Computed values

Q: What does OFR2 give for tetragonal Sr2MgAl7 in P-4m2?
A: The theoretical band-gap energy is 0.00 eV.

Q: What does MACE-MPA-0 (machine-learned potential) give for monoclinic In5GaN3As3 in Cm?
A: The Voigt–Reuss–Hill shear modulus is 23.51 GPa, the Hill Young's modulus EH is 63.80 GPa, the VRH Poisson's ratio is 0.357, the estimated Vickers hardness (empirical correlation) is 3.549 GPa, the aggregate compressional wave velocity VP is 4.203 km/s and the transverse wave speed cT in a polycrystalline solid is 1.981 km/s.

Task: estimate the TASK result for trigonal Mg2SnS4 in P-3m1.
Answer: hole effective mass (harmonic mean over directions) 0.849 m_e

Task: estimate the r2SCAN-L result for tetragonal Ag2CuSiTe4 in I-42m (remark: doubtful: it includes the strain energy of another functional's geometry).
Answer: formation energy -0.08 eV per atom

Task: estimate the MACE-MPA-0 (machine-learned potential) result for tetragonal CrPd5Cu2 in I4/mmm (remark: not the ground state).
Answer: minimum optical phonon frequency ω_min at the Γ point (imaginary modes negative) 99.70 cm-1

Q: What does PBEsol+DMFT give for orthorhombic Cr2Ni2AgAu3 in Fmmm (on the lattice of Cr2Pd2AgAu3)?
A: The largest persistent d-electron local moment in the paramagnet is 4.489 μ_B and the maximum short-time (τ = 0) d-shell moment is 4.552 μ_B.

Task: estimate the rev-vdW-DF2 result for Ge3SeTe2 in P3m1.
Answer: cell volume per atom 26.0 Å³/atom

Q: What does CAM-B3LYP give for triclinic C4H10N4S2 in P-1 (at 4 GPa)?
A: The theoretical band-gap energy is 7.58 eV.

Task: estimate the DFT (PBEsol) result for rhombohedral VTa3C3Si in R3m (on the lattice of ZrTa3C3Si).
Answer: electronic DOS in a window of about ±0.2 eV centered on the Fermi energy 0.563 states/eV per atom

Q: What does DFT (PBEsol) give for tetragonal Gd2NBi in P4/nmm?
A: The mass density is 9.580 g cm⁻³, the avg. NN distance rNN is 2.495 Å, the length of lattice vector a is 4.556 Å, the lattice constant c is 8.977 Å and the mean first-shell distance at the Gd site is 2.348 Å.

Task: estimate the DFT (r2SCAN) result for tetragonal Ba2CdN2 in I4/mmm (+1% uniaxial strain along [110], other dimensions held).
Answer: theoretical minimum direct band gap 0.650 eV

Q: What does DFT (PBEsol) give for tetragonal Co8Ag in I4/mmm (on the lattice of Ir8Ag)?
A: The avg. NN distance rNN is 2.524 Å and the average distance from the Co site to its 10 nearest neighbors is 2.679 Å.